monoclinic HfO2 (P21/c), Tc on Hf's site, charge -1, spin 1, about C1 symmetry, nucleus: Hf with 7 O at 2.04 to 2.24 Å, 3.15 Å from the atom with the most spin by DD-PBE0 on HSE06 geometries (remark: hardly checked against measurements for such a metal; the isotropic part lacks core polarization) → isotropic hyperfine coupling constant of ¹⁷⁷Hf 9.96 MHz, axial part (A∥ − A_iso)/2 of the ¹⁷⁷Hf hyperfine tensor -0.27 MHz